Calculated properties

YHf2Co9 (space group R-3m) | r²SCAN | crystallographic density Dx: 9.96 g/cc
KLiPuBr5 (space group C2/c) | r2SCAN+rVV10 | Pu local moment: 4.80 μ_B
Fe6Pd12Cu (space group R-3) | r²SCAN | Fe 3d projected DOS at the Fermi level (states/eV per Fe atom): 0.92 | Pd 4d projected DOS at the Fermi level (states/eV per Pd atom): 0.28 | Cu 3d projected DOS at the Fermi level (states/eV per Cu atom): 0.19
BaCuCo2F8 (space group P-1) | r2SCAN+U | electron occupation of the 2p subshell per fluorine atom: 5.8 | F 2p-band center vs. VBM (occupied states): -3.84 eV
Sr2Pt2Bi (space group C2/c) | r2SCAN+rVV10 | DOS at the Fermi level: 0.48 per eV per atom
beta1-PdZn | r²SCAN | Pd 4d projected DOS at the Fermi level (states/eV per Pd atom): 0.10 | Zn 3d projected DOS at the Fermi level (states/eV per Zn atom): 0.006
Mn3Fe3Ga2 (space group Pmmm) | r²SCAN | bulk modulus: 122 GPa
Zn4Ga4Sn (space group C2/m) | r²SCAN | width of the hyperbolic region: 0.00 eV | interband ε2 averaged over 800–2500 nm: 68